{"formula": "rhombohedral CaAgAl₄Ge₂", "sg": "No. 166", "xc": "r²SCAN-L", "remark": "doubtful: it includes the strain energy of another functional's geometry", "formation energy [eV per atom]": -0.3}
{"formula": "Ta2O5", "sg": "Pmmn", "case": "+1.5% biaxial strain in the (001) plane", "xc": "PBEsol", "highest zone-centre vibration of the computed cell [cm⁻¹]": 931.3, "energy relative to the unstrained cell [meV/atom]": 10.07, "mean in-plane stress, positive in tension [GPa]": 7.787}
{"formula": "monoclinic ordered Sc₀.₂₅In₀.₂₅Al₀.₂₅Ga₀.₂₅N", "sg": "No. 8", "xc": "PET-OMat-S (machine-learned potential)", "formation energy [eV per atom]": -0.6}
{"formula": "rhombohedral ordered Hg₀.₂₅Mg₀.₇₅Te₀.₇₅Se₀.₂₅", "sg": "No. 160", "xc": "PBEsol", "remark": "doubtful", "static dielectric constant": 11}
{"formula": "MgAg2SnTe4", "sg": "I-4", "xc": "r2SCAN", "remark": "without LO-TO splitting", "highest zone-center phonon [cm⁻¹]": 248}
{"formula": "tetragonal NaH₂N", "sg": "No. 113", "case": "-0.5% biaxial strain in the (001) plane", "xc": "HSE06+D3", "calculated band gap [eV]": 4.1}
{"formula": "orthorhombic InGa₃PBi₃", "sg": "No. 25", "xc": "HSE06", "lowest optical phonon at the zone centre (negative if imaginary) [cm⁻¹]": 24.94}
{"formula": "half-Heusler MgPtSb", "xc": "LAK", "density of states within about 0.2 eV of the Fermi level [states/eV per atom]": 0.396, "mean Fermi velocity [10⁵ m/s]": 8.412}